Calculated properties

With r2SCAN+U, we obtain for ErCrTeO6 in P-31c, trigonal a r2SCAN+U BTE phonon MFP at 50% thermal conductivity accumulation at 300 K of 63.3 nm and a Γ_4ph/Γ_total of heat-carrying phonons at 300 K (r2SCAN+U, BTE) of 3.6 %. Calculations on NbV3O8 in Cm, monoclinic with r2SCAN+U yield a r2SCAN+U BTE phonon MFP at 50% thermal conductivity accumulation at 300 K of 36.4 nm and a Γ_4ph/Γ_total of heat-carrying phonons at 300 K (r2SCAN+U, BTE) of 6.7 %. With r2SCAN+U, we obtain for Li4NiSb2O8 in P21/c, monoclinic a r2SCAN+U BTE phonon MFP at 50% thermal conductivity accumulation at 300 K of 39.7 nm and a Γ_4ph/Γ_total of heat-carrying phonons at 300 K (r2SCAN+U, BTE) of 5.0 %. With r2SCAN+U, we obtain for CuMg(SO4)2 in P21/c a r2SCAN+U BTE phonon MFP at 50% thermal conductivity accumulation at 300 K of 20.4 nm and a Γ_4ph/Γ_total of heat-carrying phonons at 300 K (r2SCAN+U, BTE) of 16.8 %. Calculations on mcbirneyite (Cu3V2O8) with r2SCAN+U yield a r2SCAN+U BTE phonon MFP at 50% thermal conductivity accumulation at 300 K of 6.7 nm and a Γ_4ph/Γ_total of heat-carrying phonons at 300 K (r2SCAN+U, BTE) of 23.0 %. Calculations on SrCuF4 in I4/mcm with r2SCAN+U yield a r2SCAN+U BTE phonon MFP at 50% thermal conductivity accumulation at 300 K of 19.2 nm and a Γ_4ph/Γ_total of heat-carrying phonons at 300 K (r2SCAN+U, BTE) of 15.7 %. Calculations on Cu11V6O26 in P-1, triclinic with r2SCAN+U yield a r2SCAN+U BTE phonon MFP at 50% thermal conductivity accumulation at 300 K of 21.5 nm and a Γ_4ph/Γ_total of heat-carrying phonons at 300 K (r2SCAN+U, BTE) of 15.7 %. With r2SCAN+U, we obtain for Y5Mo2O12 in C2, monoclinic a r2SCAN+U BTE phonon MFP at 50% thermal conductivity accumulation at 300 K of 10.6 nm and a Γ_4ph/Γ_total of heat-carrying phonons at 300 K (r2SCAN+U, BTE) of 8.0 %. Calculations on Bi2NiMnO6 in C2/c, monoclinic with r2SCAN+U yield a r2SCAN+U BTE phonon MFP at 50% thermal conductivity accumulation at 300 K of 22.7 nm, a Γ_4ph/Γ_total of heat-carrying phonons at 300 K (r2SCAN+U, BTE) of 14.0 % and a fraction of bulk lattice thermal conductivity retained at a grain size of 50 nm (300 K, r2SCAN+U) of 69.1 %. Calculations on LaCrAsO6 in Cc, monoclinic with r2SCAN+U yield a r2SCAN+U BTE phonon MFP at 50% thermal conductivity accumulation at 300 K of 17.3 nm and a Γ_4ph/Γ_total of heat-carrying phonons at 300 K (r2SCAN+U, BTE) of 4.7 %. With r2SCAN+U, we obtain for Mg8Mn3O11 in R-3m, rhombohedral a r2SCAN+U BTE phonon MFP at 50% thermal conductivity accumulation at 300 K of 10.4 nm and a Γ_4ph/Γ_total of heat-carrying phonons at 300 K (r2SCAN+U, BTE) of 9.0 %. With r2SCAN+U, we obtain for LiMn16O32 in Pm, monoclinic a r2SCAN+U BTE phonon MFP at 50% thermal conductivity accumulation at 300 K of 80.1 nm and a Γ_4ph/Γ_total of heat-carrying phonons at 300 K (r2SCAN+U, BTE) of 5.0 %. With r2SCAN+U, we obtain for Ba3CoTa2O9 in P-3m1 a r2SCAN+U BTE phonon MFP at 50% thermal conductivity accumulation at 300 K of 21.1 nm and a Γ_4ph/Γ_total of heat-carrying phonons at 300 K (r2SCAN+U, BTE) of 6.0 %. Calculations on CuMnO2 in C2/m, monoclinic with r2SCAN+U yield a r2SCAN+U BTE phonon MFP at 50% thermal conductivity accumulation at 300 K of 64.7 nm and a Γ_4ph/Γ_total of heat-carrying phonons at 300 K (r2SCAN+U, BTE) of 15.0 %. Calculations on Cu6CrO8 in Fm-3m, cubic with r2SCAN+U yield a r2SCAN+U BTE phonon MFP at 50% thermal conductivity accumulation at 300 K of 75.6 nm and a Γ_4ph/Γ_total of heat-carrying phonons at 300 K (r2SCAN+U, BTE) of 4.0 %. With r2SCAN+U, we obtain for CaCu2O3 in Cmmm, orthorhombic a r2SCAN+U BTE phonon MFP at 50% thermal conductivity accumulation at 300 K of 9.1 nm and a Γ_4ph/Γ_total of heat-carrying phonons at 300 K (r2SCAN+U, BTE) of 14.1 %. With r2SCAN+U, we obtain for orthorhombic CrVO4 a r2SCAN+U BTE phonon MFP at 50% thermal conductivity accumulation at 300 K of 76.6 nm, a Γ_4ph/Γ_total of heat-carrying phonons at 300 K (r2SCAN+U, BTE) of 3.2 % and a fraction of bulk lattice thermal conductivity retained at a grain size of 50 nm (300 K, r2SCAN+U) of 42 %. Calculations on CuTi2O5 in C2/c, monoclinic with r2SCAN+U yield a r2SCAN+U BTE phonon MFP at 50% thermal conductivity accumulation at 300 K of 17.3 nm and a Γ_4ph/Γ_total of heat-carrying phonons at 300 K (r2SCAN+U, BTE) of 7.6 %. With r2SCAN+U, we obtain for K2Ni3Ge5O14 in P-1, triclinic a r2SCAN+U BTE phonon MFP at 50% thermal conductivity accumulation at 300 K of 12.1 nm and a Γ_4ph/Γ_total of heat-carrying phonons at 300 K (r2SCAN+U, BTE) of 19.0 %. Calculations on Cu2MoO5 in C2/m, monoclinic with r2SCAN+U yield a r2SCAN+U BTE phonon MFP at 50% thermal conductivity accumulation at 300 K of 10.1 nm and a Γ_4ph/Γ_total of heat-carrying phonons at 300 K (r2SCAN+U, BTE) of 26.0 %. Calculations on Mg2Ni3O5 in Immm, orthorhombic with r2SCAN+U yield a r2SCAN+U BTE phonon MFP at 50% thermal conductivity accumulation at 300 K of 270.3 nm and a r2SCAN+U four-phonon scattering fraction for heat-carrying modes at 300 K of 5.04 %. Calculations on V2(SO4)3 in P21/c with r2SCAN+U yield a r2SCAN+U BTE phonon MFP at 50% thermal conductivity accumulation at 300 K of 27.7 nm and a Γ_4ph/Γ_total of heat-carrying phonons at 300 K (r2SCAN+U, BTE) of 30.0 %. Calculations on CuGeO3 in R-3, rhombohedral with r2SCAN+U yield a r2SCAN+U BTE phonon MFP at 50% thermal conductivity accumulation at 300 K of 39.6 nm and a Γ_4ph/Γ_total of heat-carrying phonons at 300 K (r2SCAN+U, BTE) of 28.3 %. With r2SCAN+U, we obtain for LiVOF3 in P21, monoclinic a r2SCAN+U BTE phonon MFP at 50% thermal conductivity accumulation at 300 K of 16.7 nm, a Γ_4ph/Γ_total of heat-carrying phonons at 300 K (r2SCAN+U, BTE) of 16.0 % and a fraction of bulk lattice thermal conductivity retained at a grain size of 50 nm (300 K, r2SCAN+U) of 74.9 %.